First-principles data

| Compound | Space group | Case | Method | Magnetic moment per atom [μ_B/atom] |
|---|---|---|---|---|
| Fe6 Ni7 Pt1 | P4/mmm | external pressure of 1.5 GPa | r²SCAN | 1.58 |